First-principles data

GaAl<sub>2</sub>As<sub>3</sub> in P6<sub>3</sub>mc was studied in DFT-HSE06, where its HSE06 Fermi surface complexity factor for electrons equals 1, its HSE06 electron effective mass along the lightest direction equals 0.10 m₀, its HSE06 electron effective mass along the heaviest direction equals 0.28 m₀, its minimum vertical separation between the two lowest conduction bands near the CBM (HSE06) equals 0.10 eV, its assured Fermi surface complexity factor for electrons from HSE06 equals 1 and its assured DOS mass m<sub>d</sub>* for electrons from HSE06 equals 0.13 m₀. CsSmHgTe<sub>3</sub> in Cmcm was studied in DFT-HSE06 (remark: without spin-orbit coupling), where its HSE06 Fermi surface complexity factor for electrons equals 1, its HSE06 electron effective mass along the lightest direction equals 0.21 m₀, its HSE06 electron effective mass along the heaviest direction equals 0.53 m₀, its minimum vertical separation between the two lowest conduction bands near the CBM (HSE06) equals 0.45 eV, its assured Fermi surface complexity factor for electrons from HSE06 equals 1 and its assured DOS mass m<sub>d</sub>* for electrons from HSE06 equals 0.31 m₀. Within DFT-HSE06, Sr<sub>4</sub>Sb<sub>2</sub>Se in Pbam is found to have a HSE06 Fermi surface complexity factor for electrons of 1, a HSE06 electron effective mass along the lightest direction of 0.14 m₀, a HSE06 electron effective mass along the heaviest direction of 0.58 m₀, a minimum vertical separation between the two lowest conduction bands near the CBM (HSE06) of 0.60 eV, an assured Fermi surface complexity factor for electrons from HSE06 of 1 and an assured DOS mass m<sub>d</sub>* for electrons from HSE06 of 0.25 m₀. Zn<sub>2</sub>GaPN<sub>4</sub> in I-42m was studied in DFT-HSE06, where its HSE06 Fermi surface complexity factor for electrons equals 1, its HSE06 electron effective mass along the lightest direction equals 0.29 m₀, its HSE06 electron effective mass along the heaviest direction equals 0.38 m₀, its minimum vertical separation between the two lowest conduction bands near the CBM (HSE06) equals 1.26 eV, its assured Fermi surface complexity factor for electrons from HSE06 equals 1 and its assured DOS mass m<sub>d</sub>* for electrons from HSE06 equals 0.31 m₀. Within DFT-HSE06, α-germanium selenide is found to have a HSE06 Fermi surface complexity factor for electrons of 6.5, a HSE06 electron effective mass along the lightest direction of 0.17 m₀, a HSE06 electron effective mass along the heaviest direction of 0.73 m₀, a minimum vertical separation between the two lowest conduction bands near the CBM (HSE06) of 0.02 eV, an assured Fermi surface complexity factor for electrons from HSE06 of 3.7 and an assured DOS mass m<sub>d</sub>* for electrons from HSE06 of 0.63 m₀. Si<sub>6</sub>As<sub>8</sub>Se<sub>3</sub> in P31m was studied in DFT-HSE06, where its HSE06 Fermi surface complexity factor for electrons equals 17.8, its HSE06 electron effective mass along the lightest direction equals 0.26 m₀, its HSE06 electron effective mass along the heaviest direction equals 2.02 m₀, its minimum vertical separation between the two lowest conduction bands near the CBM (HSE06) equals 0.01 eV, its assured Fermi surface complexity factor for electrons from HSE06 equals 10.9 and its assured DOS mass m<sub>d</sub>* for electrons from HSE06 equals 1.88 m₀. Within DFT-HSE06, 2H-tungsten diselenide is found to have a HSE06 Fermi surface complexity factor for electrons of 5.7, a HSE06 electron effective mass along the lightest direction of 0.48 m₀, a HSE06 electron effective mass along the heaviest direction of 0.49 m₀, a minimum vertical separation between the two lowest conduction bands near the CBM (HSE06) of 0.73 eV, an assured Fermi surface complexity factor for electrons from HSE06 of 5.7 and an assured DOS mass m<sub>d</sub>* for electrons from HSE06 of 1.55 m₀. Within DFT-HSE06, Zn<sub>2</sub>Si<sub>15</sub>P<sub>2</sub>S in P-4m2 is found to have a HSE06 Fermi surface complexity factor for electrons of 1.8, a HSE06 electron effective mass along the lightest direction of 0.22 m₀, a HSE06 electron effective mass along the heaviest direction of 36.35 m₀, a minimum vertical separation between the two lowest conduction bands near the CBM (HSE06) of 0.06 eV, an assured Fermi surface complexity factor for electrons from HSE06 of 1.8 and an assured DOS mass m<sub>d</sub>* for electrons from HSE06 of 0.49 m₀. CdSrO2 in R-3m was studied in DFT-HSE06, where its HSE06 Fermi surface complexity factor for electrons equals 1.1, its HSE06 electron effective mass along the lightest direction equals 0.37 m₀, its HSE06 electron effective mass along the heaviest direction equals 0.79 m₀, its assured Fermi surface complexity factor for electrons from HSE06 equals 1.1, its assured DOS mass m<sub>d</sub>* for electrons from HSE06 equals 0.59 m₀ and its minimum vertical separation between the two lowest conduction bands near the CBM (HSE06) equals 4.44 eV. 2H-LiNbSe<sub>2</sub> was studied in DFT-HSE06, where its HSE06 Fermi surface complexity factor for electrons equals 5.9, its HSE06 electron effective mass along the lightest direction equals 0.41 m₀, its HSE06 electron effective mass along the heaviest direction equals 0.62 m₀, its minimum vertical separation between the two lowest conduction bands near the CBM (HSE06) equals 0.57 eV, its assured Fermi surface complexity factor for electrons from HSE06 equals 5.9 and its assured DOS mass m<sub>d</sub>* for electrons from HSE06 equals 1.73 m₀. Within DFT-HSE06, GaAlGe<sub>2</sub>Si<sub>4</sub>Te<sub>2</sub> in R-3m is found to have a HSE06 Fermi surface complexity factor for electrons of 10.7, a HSE06 electron effective mass along the lightest direction of 0.25 m₀, a HSE06 electron effective mass along the heaviest direction of 38.41 m₀, a minimum vertical separation between the two lowest conduction bands near the CBM (HSE06) of 0.07 eV, an assured Fermi surface complexity factor for electrons from HSE06 of 10.7 and an assured DOS mass m<sub>d</sub>* for electrons from HSE06 of 1.82 m₀. NaCa<sub>2</sub>SbO in P4/mmm was studied in DFT-HSE06, where its HSE06 Fermi surface complexity factor for electrons equals 1.3, its HSE06 electron effective mass along the lightest direction equals 0.10 m₀, its HSE06 electron effective mass along the heaviest direction equals 0.45 m₀, its minimum vertical separation between the two lowest conduction bands near the CBM (HSE06) equals 1.32 eV, its assured Fermi surface complexity factor for electrons from HSE06 equals 1.3 and its assured DOS mass m<sub>d</sub>* for electrons from HSE06 equals 0.26 m₀.